DFT-HSE06 predicts that RbTlHgCl₄ (P2₁/m, monoclinic) has a theoretical band gap of 3.97 eV. r²SCAN+rVV10 predicts that Ba₂TiSe₅ (P2₁/c, monoclinic) has a formation energy of -1.76 eV/atom. r²SCAN+rVV10 predicts that Pr₂BC (C2/m, monoclinic) has a bulk modulus of 49 GPa. r²SCAN+rVV10 predicts that Cs₃AgO₂ (Pnnm, orthorhombic) has a theoretical least direct gap of 1.93 eV. r²SCAN+rVV10 gives La₆FeAs₂ (P6̄2m, hexagonal) a volume of 27.7 Å³/atom. DFT-r2SCAN gives Cu₂CdGeSeS₃ (Cm, monoclinic) an elastic constant (C46) of -0.2 GPa. r²SCAN+U gives Na3LiMn2O6 (C2/m) an electrons per atom (filled shells, Mn 3d) of 4.8, a band centre from the valence band top (filled shells, Mn 3d) of -3.51 eV, an electrons per atom (filled shells, O 2p) of 5.1 and a band centre from the valence band top (filled shells, O 2p) of -2.17 eV. DFT-r2SCAN predicts that Zr₂TaC₃ (Pnma, orthorhombic) has a colour CIELAB (L*) of 65, a colour CIELAB (a*) of -4, a colour CIELAB (b*) of -5 and a colour CIELAB (C*) of 7. DFT-r2SCAN predicts that Ag₄TeS (C2/c, monoclinic) has a states at Fermi level with spin-orbit coupling of 0.008 per eV per atom. r²SCAN+U predicts that Tl₂ZnNp₃O₁₂ (P1̄, triclinic) has a nearest neighbours (Np–O) of 1.85 Å, a nearest neighbours (Zn–O) of 2.02 Å and a nearest neighbours (Tl–O) of 2.78 Å. r²SCAN+rVV10 shifted to the HSE06 gap predicts that TlPSe₂S (Immm, orthorhombic) has a refractive index at long wavelengths of 2.66, an electronic permittivity of 7.09, a refractive index at 589 nm of 2.96, a birefringence at long wavelengths of 0.308, a birefringence at 589 nm of 0.463 and an onset of direct absorption at 1 per μm of 1.92 eV. r²SCAN+rVV10 gives CH₆N₅NaO₃ (C2/c, monoclinic) a mean Bader basin volume (Na) of 8.3 Å³, a mean Bader basin volume (C) of 5.5 Å³, a mean Bader basin volume (O) of 17.8 Å³, a mean Bader basin volume (N) of 13.4 Å³ and a mean Bader basin volume (H) of 2.3 Å³. DFT-r2SCAN gives Ti₈FeNi₃ (P4/mmm, tetragonal) a field gradient Vzz (Fe) of -0.51 ×10²¹ V/m² and a field gradient's asymmetry (Fe) of 0.00. r²SCAN+U predicts that RbCu₂UBr₈ (P1̄, triclinic) has a nearest neighbours (Cu–Br) of 2.27 Å, a nearest neighbours (U–Br) of 2.75 Å and a nearest neighbours (Rb–Br) of 3.54 Å. DFT-HSE06 gives SrCa₂MnBr₈ (P2/m, monoclinic) a sizes of the largest moments within atomic spheres (Mn) of 4.58 μB. r²SCAN+U predicts that FeV₃Sb₂(PO₄)₆ (P1, triclinic) has an electron density of states mass of 18 m_e, an effective density of conduction states at 300 K of 1.9e+21 per cm³, a distance to the next conduction band of its spin of 0.03 eV, a distance to the conduction bottom of the other spin of 0.36 eV, a hole mass of 12 m_e and a hole density of states mass of 8.3 m_e. DFT-r2SCAN predicts that Y₄MgAgAl₂ (R3̄m, rhombohedral) has a reflectance (450 nm) of 52 %, a reflectance (550 nm) of 51 %, a reflectance (633 nm) of 55 % and a reflectance (650 nm) of 55 %. DFT-r2SCAN gives HfCuSi (P4/nmm, tetragonal) a permittivity at 633 nm (ε1) of 6.6 and a permittivity at 633 nm (ε2) of 15. r²SCAN+rVV10 gives C12H12Cl2CoN2 (P-1) an electron mass (at 23° from [110]) of 28 m_e. DFT-r2SCAN predicts that Pd₄Ag (R3̄m, rhombohedral) has a shear modulus of 50.8 GPa, a Young's modulus of 138 GPa, a Poisson ratio of 0.36, a density of 11.5 g/cm³, a hydrostatic bulk modulus of 165 GPa and a universal anisotropy index of 0.91. r²SCAN+U predicts that CsK₂Cu₂F₇ (I4/mmm, tetragonal) has a volume of 15.3 Å³/atom. DFT-r2SCAN gives Ni₁₂Al₃As (P4/mmm, tetragonal) an electrons per atom (filled shells, Ni 3d) of 8.9, a band centre from the Fermi level (filled shells, Ni 3d) of -2.10 eV, an electrons per atom (filled shells, Al 3p) of 2.4, a band centre from the Fermi level (filled shells, Al 3p) of -4.39 eV, an electrons per atom (filled shells, As 4s) of 1.7 and a band centre from the Fermi level (filled shells, As 4s) of -12.58 eV. r²SCAN + spin-orbit coupling gives rhodium sesquioxide(II) a valence spin splitting of 0.00 meV, a valence spin splitting coefficient α of 0.00 eV Å, a conduction spin splitting of 0.00 meV and a conduction spin splitting coefficient α of 0.00 eV Å. r²SCAN+rVV10 gives AgHgSe (C2/m) a hole mass (at 3° from [10−1]) of 0.25 m_e, a hole mass (at 14° from [101]) of 0.83 m_e and a hole mass (along b) of 1.8 m_e. r²SCAN+rVV10 gives Tl₂TcCl₆ (P3̄m1, trigonal) a sizes of spin moments (with spin-orbit coupling, Tc) of 2.01 μB. DFT-HSE06 gives Sr₆MgW₄O₁₈ (P1, triclinic) a theoretical least direct gap of 1.86 eV. r²SCAN+rVV10 predicts that C₃H₇O₈Yb (P1̄, triclinic) has a bulk over shear modulus of 2.38, a longitudinal sound speed of 3.79 km/s, a transverse sound speed of 1.97 km/s, a mean sound speed of 2.20 km/s, a Debye temperature of 309 K and a minimum lattice thermal conductivity of 0.96 W/(m K). r²SCAN+U gives Ag₄MnCl₇ (P1, triclinic) a formation energy of -0.85 eV/atom. r²SCAN+rVV10 predicts that Ag2TeSeS2 (Cmc21) has an electron effective mass of 1.10 m_e. DFT-r2SCAN predicts that Y₆Co₂Ge (Immm, orthorhombic) has a largest spin moment within a sphere of 1.17 μB. r²SCAN+U gives ZnMn₂F₆ (Pnnm, orthorhombic) a mean Bader charge (Zn) of 1.51 e, a mean Bader charge (Mn) of 1.66 e and a mean Bader charge (F) of -0.81 e. DFT-r2SCAN predicts that HgPaF₆ (Fm3̄m, cubic) has a theoretical least direct gap of 1.61 eV and a theoretical band gap with spin-orbit coupling of 0.83 eV.